Computed values

| Formula | Space group | Case | Method | Elastic constant C33 [GPa] | Elastic constant C44 [GPa] | Poisson's ratio (Hill average) | Longitudinal speed of sound in a polycrystal [km/s] | Transverse speed of sound in a polycrystal [km/s] | Elastic Debye temperature [K] | expt. |
|---|---|---|---|---|---|---|---|---|---|---|
| sulfur | #152 | - | LDA | 135.0 | 21.96 | 0.288 | 3.877 | 2.114 | 253.5 | S (amorphous, glassy): Poisson's ratio = 0.379 (273 K); S (orthorhombic, Fddd): Debye temperature = 165 K (0 to 10 K, calorimetric) |
| KMgSb | #129 | lattice fixed to that of KMgBi | PW91 | 23.60 | 10.92 | 0.194 | 3.389 | 2.088 | 210.6 | - |